At the r2SCAN level, a Ga atom (neighbours O at 1.81, 1.83 and 1.84 Å; H at 1.65 Å; nearest metal Zn at 2.91 Å; 1.65 Å from the defect) at an O vacancy holding one H (charge -1; as H on metal; the missing O was bonded to 1 In, 1 Ga and 2 Zn; nearest metals Zn at 2.0 Å, Ga at 2.0 Å, In at 2.1 Å, Zn at 2.3 Å and Zn at 3.4 Å) in amorphous In-Ga-Zn-O (In:Ga:Zn = 1:1:2) (remark: not checked against measurements; a learned potential made the glass; it may ionize in a larger cell; metals trap two of the electrons, and in HSE06 such forms are almost never as stable as charge +1; without the cell's charged background, about 0.2 eV higher per unit of positive charge; with the core hole its sign may differ) shows an initial-state Ga 1s binding-energy shift (relative to its element's mean in the defect-free film) of 0.01 eV and an initial-state Ga 1s binding-energy shift (relative to the same atom without the defect) of 0.21 eV.
According to ωB97X-D3(BJ), gaseous Rh(O2CH)3⁻ (doublet, anion of: tris(formato)rhodium) has a zero-point energy of 1.936 eV.